DFT results

O at an interstitial site near the interface between the WS₂ monolayer and its amorphous HfO₂ overlayer, 0.1 Å into the monolayer WS2 from interface 1, bonded to 1 S at charge 0, bonded to 1 H + 1 Hf at charge -2 | TASK (remark: one site in one model; one charge is only metastable; the same calculation in HSE06 missed its lab check) | E_t − E_V (0/-1, ML WS₂): 1.95 eV